DFT results

Q: What does DFT-PBE give for InCo3N [Pm-3m] (uniaxially strained by +2% along [111])?
A: The magnetic moment is 0.58 μB/atom.

Q: What does PET-OMat-S (machine-learned potential) give for NiV2S4 [C2/m] (+1.12% shear strain between [100] and [010])?
A: The elastic strain energy is 0.238 meV atom⁻¹ and the shear stress is 0.468 GPa.

Q: What does DFT-r2SCAN give for V2WCN2 [Pm]?
A: The cell volume per atom is 10.0 Å^3/atom.

Task: estimate the DFT (LDA) result for Zr2PbBaO6 [Pmm2].
Answer: calculated band gap 3.40 eV